Simulation summary

Task: estimate the DFT-PBEsol result for substitutional silicon on the arsenic site (4-fold site) in LaIrRhAs₂ (Cmme) (1 in 12).
Answer: density of states within about 0.4 eV of the Fermi energy 0.586 states/eV per atom

Task: estimate the HISS result for the (010) facet of β-boron oxide (Cmc2₁) (4.6 Å film).
Answer: CBM depth below vacuum 0.72 eV

Task: estimate the DFT-r2SCAN result for substitutional bismuth on the titanium site in Ti₂GeO₆ (P4₂/mnm) (1 in 8).
Answer: cell length a 4.574 Å, c-axis length 8.954 Å, average distance from the dopant site to its 6 nearest neighbors 2.159 Å and change in average atomic volume 3.465 %

Q: What does DFT-HSE06 give for a neutral silicon-site vacancy in MgRh₂Si (Cmcm) (24-atom cell, from the pure elements) (remark: doubtful: it includes the strain energy of another functional's geometry)?
A: The energy of formation is 3.81 eV.

Q: What does r2SCAN+rVV10+SOC give for the (110) facet of TaPtZn₂ (P4mm) (6.0 Å film)?
A: The work function is 4.64 eV.

Task: estimate the DFT-PBEsol result for NaTi7Al4N4 (Pm) (close pair) (remark: doubtful).
Answer: defect pairing energy (negative when pairing is favourable) -0.263 eV

Task: estimate the DFT-r2SCAN result for a neutral N interstitial in Mg4ZrNb3N8 (R-3m) (32-atom cell).
Answer: density of states within about 0.4 eV of the Fermi energy 0.259 states/eV per atom

Task: estimate the SevenNet-l3i5 (machine-learned potential) result for neutral antisite tungsten on the zirconium sublattice in BaZrWN₄ (P2₁/m) (28-atom cell, from the pure elements).
Answer: energy of formation 3.61 eV

Task: estimate the DFT-HSE06 result for substitutional scandium on the hafnium site in HfPtSi (Pnma) (1 in 8).
Answer: energy of substitution -0.15 eV

Task: estimate the DFT (LDA) result for the (110) facet of Ba₅Ga₂Bi₅ (C2/m) (13.4 Å film) (remark: doubtful: it includes the strain energy of another functional's geometry).
Answer: surface energy 0.67 J/m2

Q: What does DFT-HSE06 give for substitutional cerium on the yttrium site in scheelite-type yttrium orthovanadate (I4₁/a) (12.5% Ce)?
A: The theoretical largest Eg near the Fermi energy is 2.971 eV, the theoretical HOMO-LUMO gap is 1.313 eV, the cell spin magnetic moment is 1 Bohr magnetons and the largest on-site spin moment is 0.952 Bohr magnetons.
Measurements on undoped YVO4 (I41/amd) find a band gap of 3.8 eV.

Q: What does DFT-HSE06 give for substitutional arsenic on the carbon site (site 1 of 4) in SnSi₅C₄Ge₂ (Pmm2) (1 in 16)?
A: The density of states within about 0.4 eV of the Fermi energy is 0.078 states/eV per atom.

Task: estimate the DFT-r2SCAN result for the (100) facet of MgSO₄ (magnesium sulfate) (I-4) (10.4 Å film).
Answer: surface energy 0.48 J/m2

Task: estimate the DFT-HSE06 result for substitutional chromium on the lutetium site in fergusonite lutetium tantalate (C2/c) (1 in 4).
Answer: theoretical largest Eg near the Fermi energy 4.356 eV, theoretical HOMO-LUMO gap 4.356 eV, cell spin magnetic moment 3 Bohr magnetons and largest on-site spin moment 2.604 Bohr magnetons

Q: What does DFT (LDA) give for the (110) facet of ordered Hf₀.₂₅Zr₀.₇₅N (P4/mmm) (11.4 Å film) (remark: doubtful: it includes the strain energy of another functional's geometry)?
A: The surface energy is 1.81 J/m2.

Task: estimate the MACE-MPA-0 (machine-learned potential) result for the (11-20) facet of LaIrAl₂ (R3m) (6.5 Å film).
Answer: surface energy 1.16 J/m2

Q: What does HISS+SOC give for a (110) film of Cs2RbScF6 (about 13 Å thick (on the ordered crystal's own axes), with Cl for the outermost F)?
A: The theoretical min. direct gap is 5.231 eV.

Q: What does DFT-HSE06 give for substitutional boron on the germanium site in Ge₃P₄ (P-43m) (1 in 24)?
A: The theoretical largest Eg near the Fermi energy is 0.579 eV and the theoretical HOMO-LUMO gap is 0.000 eV.

Q: What does HSE12s give for AuRhO₂ (P6₃/mmc)?
A: The theoretical largest Eg near the Fermi energy is 2.009 eV and the theoretical HOMO-LUMO gap is 2.009 eV.

Task: estimate the MACE-MPA-0 (machine-learned potential) result for a neutral Ti interstitial in TiSnPtS6 (Cm) (27-atom cell, from the pure elements) (remark: doubtful: it includes the strain energy of another functional's geometry).
Answer: energy of formation -2.09 eV

Q: What does SCAN+rVV10 give for neutral interstitial lithium in trigonal Ge₂Bi₂Te₅ (36-atom cell, from the pure elements) (remark: doubtful: it includes the strain energy of another functional's geometry)?
A: The energy of formation is -1.21 eV.

Task: estimate the DFT-PBEsol result for a neutral gallium-site vacancy (site 2 of 3) in YCu₆Ga₆ (C2/m) (26-atom cell, from the pure elements).
Answer: energy of formation 1.63 eV

Q: What does vdW-DF2 give for the (110) facet of TiFeIrGa (F-43m) (4.2 Å film) (remark: doubtful: it includes the strain energy of another functional's geometry)?
A: The surface energy is 1.45 J/m2.

Q: What does DFT-r2SCAN give for Cs₂AgAuCl₂Br₄ (I4/mmm)?
A: The E_form is -1.24 eV per atom.

Task: estimate the DFT-HSE06 result for a neutral rhodium-site vacancy in YRuRh₂C (P4/mmm) (30-atom cell, from the pure elements) (remark: doubtful: it includes the strain energy of another functional's geometry).
Answer: energy of formation 1.37 eV

Q: What does rVV10 give for a neutral tungsten-site vacancy (4-fold site) in W₂V₂S₅Te₃ (Pm) (24-atom cell, from the pure elements)?
A: The energy of formation is 2.77 eV.

Q: What does MACE-MPA-0 (machine-learned potential) give for In₂Ga₂PSb₃ (Amm2)?
A: The Hill-averaged shear modulus GH is 21.82 GPa, the modulus of elasticity (Hill average) is 56.65 GPa, the Poisson's ratio from the Hill-averaged bulk and shear moduli is 0.298, the empirical Vickers hardness estimate is 3.295 GPa, the longitudinal sound velocity vl (polycrystalline) is 3.816 km s⁻¹ and the transverse acoustic velocity vT in polycrystalline form is 2.047 km s⁻¹.

Q: What does DFT-PBEsol give for the (001) facet of MnCO₃ (manganese carbonate) (P2/c) (11.6 Å film) (remark: not the ground state)?
A: The largest on-site spin moment is 4.287 Bohr magnetons.

Q: What does DFT-HSE06 give for TaNb2Mo2W6 (Cm) (remark: doubtful: it includes the strain energy of another functional's geometry)?
A: The E_form is -0.08 eV per atom.

Task: estimate the sX-LDA result for the (100) surface of In5P4Sb (Imm2) (8.5 Å film).
Answer: IP 5.49 eV

Q: What does GW (G0W0@PBEsol) give for CsCaI₃ (cesium calcium iodide) (R-3c)?
A: The theoretical largest Eg near the Fermi energy is 5.695 eV and the theoretical HOMO-LUMO gap is 5.695 eV.

Task: estimate the DFT (LDA) result for a 2D sheet of PtS₂ (platinum disulfide) (Pbca) (1 layer).
Answer: IP 5.89 eV